First-principles data

Ba3P4 (space group Fdd2, no. 43), valence-band holes by r2SCAN + SOC (remark: The undoped crystal's own electrons and holes change the coefficient by 10 μV/K or more up to 10¹⁸ per cm³ at 600 K and up to 10¹⁹ at 900 K, and the second set's often at heavier doping and lower temperature too. Those values, of which some even have their sign reversed, hang on the gap, and on giving electrons and holes the same relaxation time. r2SCAN usually makes a gap too narrow. HSE06 gives these bands a gap of 1.09 eV) -> highest power factor over relaxation time (300 K) 7.3 ×10¹⁰ W/(m K² s)
Ba2BiScO6 (space group Fm-3m, no. 225), valence-band holes by HSE06 + SOC -> highest power factor over relaxation time (300 K) 34 ×10¹⁰ W/(m K² s), highest power factor over relaxation time (600 K) 63 ×10¹⁰ W/(m K² s), highest power factor over relaxation time (900 K) 79 ×10¹⁰ W/(m K² s)
Sr4Nb2O9 (space group P63/m), electrons by HSE06 + SOC -> highest power factor over relaxation time (with a coefficient of at least 100 microvolt per K, 300 K) 4.7 ×10¹⁰ W/(m K² s)
rhombohedral Sb2Te3 (space group R-3m), electrons by HSE06 + SOC -> highest power factor over relaxation time (with a coefficient of at least 100 microvolt per K, 300 K) 2.9 ×10¹⁰ W/(m K² s)